[r2SCAN] SrPdZnSb2 (P4/nmm): density of states at the Fermi energy including spin-orbit interaction = 0.20 per eV per atom
[r2SCAN] CaPdPt8Sr2 (R-3m): density of states at the Fermi energy including spin-orbit interaction = 0.64 per eV per atom
[r2SCAN] BiSe2Ti (P2/c): density of states at the Fermi energy including spin-orbit interaction = 0.56 per eV per atom
[r2SCAN+rVV10] Ac2Rb3S6Th (C2/m): density of states at the Fermi energy including spin-orbit interaction = 0.38 per eV per atom